Calculations on GaCaSrGeN (#11) (for T = 300 K) with r²SCAN yield a 3rd-order/2nd-order force ratio in percent for thermal displacements with classical statistics of 18, a percent 4-phonon contribution to τ⁻¹ of heat-carrying phonons of 6 and a coherences' conductivity κC as a percentage of total lattice thermal conductivity of 4.

Calculations on gadolinium orthoaluminate perovskite (for T = 600 K) with r²SCAN yield a 3rd-order/2nd-order force ratio in percent for thermal displacements with classical statistics of 17, a percent 4-phonon contribution to τ⁻¹ of heat-carrying phonons of 9 and a coherences' conductivity κC as a percentage of total lattice thermal conductivity of 19.

Calculations on Sr₄AsPBr₂ (#10) (for T = 600 K) with r2SCAN+rVV10 yield a 3rd-order/2nd-order force ratio in percent for thermal displacements with classical statistics of 27, a percent 4-phonon contribution to τ⁻¹ of heat-carrying phonons of 27 and a coherences' conductivity κC as a percentage of total lattice thermal conductivity of 16.

With r²SCAN, we obtain for GaZn₂AgSe₄ (#121) (for T = 300 K) a 3rd-order/2nd-order force ratio in percent for thermal displacements with classical statistics of 22, a percent 4-phonon contribution to τ⁻¹ of heat-carrying phonons of 20 and a coherences' conductivity κC as a percentage of total lattice thermal conductivity of 4.

With r2SCAN+rVV10, we obtain for γ′-gallium monoselenide (#166) (for T = 600 K) a 3rd-order/2nd-order force ratio in percent for thermal displacements with classical statistics of 24, a percent 4-phonon contribution to τ⁻¹ of heat-carrying phonons of 17 and a coherences' conductivity κC as a percentage of total lattice thermal conductivity of 1.

Calculations on fcc aluminium (for T = 600 K) with r²SCAN yield a 3rd-order/2nd-order force ratio in percent for thermal displacements with classical statistics of 28, a percent 4-phonon contribution to τ⁻¹ of heat-carrying phonons of 30 and a coherences' conductivity κC as a percentage of total lattice thermal conductivity of 1.

With r²SCAN, we obtain for IrSnCaO₆ (#163) (for T = 600 K) a 3rd-order/2nd-order force ratio in percent for thermal displacements with classical statistics of 21, a percent 4-phonon contribution to τ⁻¹ of heat-carrying phonons of 8 and a coherences' conductivity κC as a percentage of total lattice thermal conductivity of 10.

Calculations on CrCoCuO₄ (#91) (for T = 600 K) with r2SCAN+U yield a 3rd-order/2nd-order force ratio in percent for thermal displacements with classical statistics of 20, a percent 4-phonon contribution to τ⁻¹ of heat-carrying phonons of 16 and a coherences' conductivity κC as a percentage of total lattice thermal conductivity of 22.

With r²SCAN, we obtain for Ag₂B₂Se₃S (#5) (for T = 300 K) a 3rd-order/2nd-order force ratio in percent for thermal displacements with classical statistics of 18, a percent 4-phonon contribution to τ⁻¹ of heat-carrying phonons of 28 and a coherences' conductivity κC as a percentage of total lattice thermal conductivity of 22.

Calculations on V₂Sr₃O₃S₄ (#173) (for T = 600 K) with r²SCAN yield a 3rd-order/2nd-order force ratio in percent for thermal displacements with classical statistics of 24, a percent 4-phonon contribution to τ⁻¹ of heat-carrying phonons of 18 and a coherences' conductivity κC as a percentage of total lattice thermal conductivity of 36.

With r2SCAN+U, we obtain for WTiCrO₆ (#102) (for T = 600 K) a 3rd-order/2nd-order force ratio in percent for thermal displacements with classical statistics of 20, a percent 4-phonon contribution to τ⁻¹ of heat-carrying phonons of 14 and a coherences' conductivity κC as a percentage of total lattice thermal conductivity of 20.

Calculations on delta′-niobium(III) nitride (for T = 600 K) with r²SCAN yield a 3rd-order/2nd-order force ratio in percent for thermal displacements with classical statistics of 15, a percent 4-phonon contribution to τ⁻¹ of heat-carrying phonons of 13 and a coherences' conductivity κC as a percentage of total lattice thermal conductivity of 0.00.